Simulation summary

Calculations on a free-standing (111) slab, 2.2 nm thick, of cubic Co (Fm-3m, No. 225) (11 atomic layers, 300 K, current along [1-21]) with r²SCAN on rescaled PBEsol geometries (remark: not checked against measurements) yield a ballistic conductance per width of 31.1 G₀/nm, a ballistic conductance per cross-sectional area of 1.08 ×10¹⁵ S/m², a ratio to the bulk's ballistic conductance per area of 0.853, a ratio to the bulk's conductivity (at the same constant relaxation time) of 0.856 and a share of the ballistic conductance in the majority spin channel of 49 %. With RPBE on rescaled r²SCAN geometries, we obtain for a free-standing (110) slab, 0.67 nm thick, of cubic Mo (Im-3m, No. 229) (3 atomic layers, with 7.1 Cl atoms/nm² adsorbed in an ordered layer on the top face, 300 K, current along [1-1-1]) (remark: not checked against measurements; the adsorbed atoms are so close that they probably repel and overlap) a ballistic conductance per width of 9.68 G₀/nm, a ballistic conductance per cross-sectional area of 1.11 ×10¹⁵ S/m², a ratio to the bulk's ballistic conductance per area of 0.912, a ratio to the bulk's conductivity (at the same constant relaxation time) of 0.522 and a ratio to the clean film's ballistic conductance (along the same crystal direction) of 0.708. Calculations on a free-standing (100) slab, 1.85 nm thick, of cubic Ag (Fm-3m, No. 225) (9 atomic layers, 300 K, current along [011]) with RPBE on rescaled r²SCAN geometries (remark: not checked against measurements) yield a ballistic conductance per width (Fermi level shifted by -0.2 eV) of 19.6 G₀/nm, a ballistic conductance per width (Fermi level shifted by -0.1 eV) of 20.2 G₀/nm, a ballistic conductance per width (Fermi level shifted by +0.1 eV) of 20.1 G₀/nm and a ballistic conductance per width (Fermi level shifted by +0.2 eV) of 20.6 G₀/nm. With RPBE on rescaled r²SCAN geometries, we obtain for a free-standing (110) slab, 2.28 nm thick, of cubic Cu (Fm-3m, No. 225) (18 atomic layers, 300 K, current along [001]) (remark: not checked against measurements) a ballistic conductance per width of 27.7 G₀/nm, a ballistic conductance per cross-sectional area of 0.919 ×10¹⁵ S/m², a ratio to the bulk's ballistic conductance per area of 0.875 and a ratio to the bulk's conductivity (at the same constant relaxation time) of 0.787. With RPBE on rescaled r²SCAN geometries, we obtain for a free-standing 0.67 nm thick (110) film of Rh (Fm-3m) (5 atomic layers, with 9.8 N atoms/nm² adsorbed in an ordered layer on the top face, 300 K, current along [1-10]) (remark: not checked against measurements; functionals differ widely on its moments) a ballistic conductance per width (Fermi level shifted by -0.2 eV) of 13.3 G₀/nm, a ballistic conductance per width (Fermi level shifted by -0.1 eV) of 12.3 G₀/nm, a ballistic conductance per width (Fermi level shifted by +0.1 eV) of 11.7 G₀/nm and a ballistic conductance per width (Fermi level shifted by +0.2 eV) of 11.6 G₀/nm. With RPBE on rescaled r²SCAN geometries, we obtain for a free-standing (10-10) slab, 0.23 nm thick, of hexagonal Ru (P6$_3$/mmc, No. 194) (2 atomic layers, both faces Ru-terminated and cut 0.78 Å above the next layer, 300 K, current along [1-210]) (remark: not checked against measurements; the relaxation wasn't fully converged) a ballistic conductance per width (Fermi level shifted by -0.2 eV) of 6.55 G₀/nm, a ballistic conductance per width (Fermi level shifted by -0.1 eV) of 6.68 G₀/nm, a ballistic conductance per width (Fermi level shifted by +0.1 eV) of 6.78 G₀/nm and a ballistic conductance per width (Fermi level shifted by +0.2 eV) of 6.49 G₀/nm. Calculations on a free-standing (110) slab, 2.96 nm thick, of cubic Ir-Al compound IrAl (Pm-3m, No. 221) (14 atomic layers, 300 K, current along [001]) with PBEsol on rescaled r²SCAN geometries (remark: not checked against measurements) yield a ballistic conductance per width of 16.4 G₀/nm, a ballistic conductance per cross-sectional area of 0.428 ×10¹⁵ S/m², a ratio to the bulk's ballistic conductance per area of 1.25 and a ratio to the bulk's conductivity (at the same constant relaxation time) of 1.01. With r2SCAN, we obtain for a free-standing (111) slab, 3.91 nm thick, of cubic Al (Fm-3m, No. 225) (17 atomic layers, 300 K, current along [1-21]) (remark: not checked against measurements) a ballistic conductance per width of 59.5 G₀/nm, a ballistic conductance per cross-sectional area of 1.18 ×10¹⁵ S/m², a ratio to the bulk's ballistic conductance per area of 0.827 and a ratio to the bulk's conductivity (at the same constant relaxation time) of 0.691. Calculations on a free-standing 1.23 nm thick (111) film of CoSi2 (Fm-3m) (12 atomic layers, both faces Si-terminated and cut 0.77 Å above the next Co layer, with 8.2 Cl atoms/nm² adsorbed in an ordered layer on the top face, 300 K, current along [10-1]) with PBEsol on rescaled r²SCAN geometries (remark: not checked against measurements) yield a ballistic conductance per width of 11.0 G₀/nm, a ballistic conductance per cross-sectional area of 0.696 ×10¹⁵ S/m², a ratio to the bulk's ballistic conductance per area of 0.865, a ratio to the bulk's conductivity (at the same constant relaxation time) of 0.661 and a ratio to the clean film's ballistic conductance (along the same crystal direction) of 0.814. Calculations on a free-standing (111) slab, 1.15 nm thick, of cubic Nb (Im-3m, No. 229) (12 atomic layers, 300 K, current along [1-21]) with RPBE on rescaled r²SCAN geometries (remark: not checked against measurements; functionals differ widely on its moments) yield a ballistic conductance per width (Fermi level shifted by -0.2 eV) of 11.9 G₀/nm, a ballistic conductance per width (Fermi level shifted by -0.1 eV) of 7.15 G₀/nm, a ballistic conductance per width (Fermi level shifted by +0.1 eV) of 7.36 G₀/nm and a ballistic conductance per width (Fermi level shifted by +0.2 eV) of 8.37 G₀/nm. Calculations on a free-standing (112) slab, 0.46 nm thick, of tetragonal Al-Ti compound Al$_3$Ti (I4/mmm, No. 139) (D022 structure, 2 atomic layers, 300 K, current along [11-1]) with r2SCAN (remark: not checked against measurements; magnetic here, unlike the bulk, perhaps spuriously; functionals differ widely on its moments) yield a ballistic conductance per width (Fermi level shifted by -0.2 eV) of 1.58 G₀/nm, a ballistic conductance per width (Fermi level shifted by -0.1 eV) of 1.83 G₀/nm, a ballistic conductance per width (Fermi level shifted by +0.1 eV) of 2.57 G₀/nm and a ballistic conductance per width (Fermi level shifted by +0.2 eV) of 2.78 G₀/nm. With r2SCAN, we obtain for a free-standing (100) slab, 0.67 nm thick, of tetragonal niobium phosphide NbP (I4$_1$md, No. 109) (4 atomic layers, 300 K, current along [010]) (remark: not checked against measurements) a ballistic conductance per width (Fermi level shifted by -0.2 eV) of 3.38 G₀/nm, a ballistic conductance per width (Fermi level shifted by -0.1 eV) of 3.18 G₀/nm, a ballistic conductance per width (Fermi level shifted by +0.1 eV) of 4.43 G₀/nm and a ballistic conductance per width (Fermi level shifted by +0.2 eV) of 3.30 G₀/nm.